Within r²SCAN+D3(BJ), a sheet of 6H-PbI2 (space group P3m1) (3 layers) is found to have an EA of 3.8 eV.
Within HISS, the (110) monoclinic NaFeGe2O6 surface (space group C2/c) (13.1 Å film) (remark: not the ground state) is found to have a maximum spin magnetic moment on a single atom of 4.207 μ_B.
Within PBEsol, cubic Sn4GeC3 (space group P-43m) is found to have a formation energy from the elements of 0.8 eV atom⁻¹.
Within r²SCAN, a magnesium substitutional on zinc in orthorhombic Ba2ZnSi3 (space group Fmmm) (1 in 4) is found to have an energy of substitution of 0.6 eV.
An oxygen substitutional on chlorine in tetragonal Rb2AgCuBr4Cl2 (space group I4/mmm) (1 in 8) was studied in r²SCAN (remark: doubtful), where its total spin magnetic moment of the cell equals 0.379 μ_B and its maximum spin magnetic moment on a single atom equals 0.447 μ_B.
Within PET-MAD-S 1.6+D3(BJ) (machine-learned potential), the (100) tetragonal Fr2NbSeBr5 surface (space group I4mm) (3.8 Å film) is found to have a γ_surf of 0.3 J/m^2.
An ultrathin sheet of WTe2 was studied in LDA, where its VBM depth below vacuum equals 5.0 eV.
Within r²SCAN, a neutral Se vacancy (site 2 of 3) in a sheet of Hf2SSe3 (36-atom cell) (remark: doubtful) is found to have a total spin magnetic moment of the cell of 0.490 μ_B and a maximum spin magnetic moment on a single atom of 0.096 μ_B.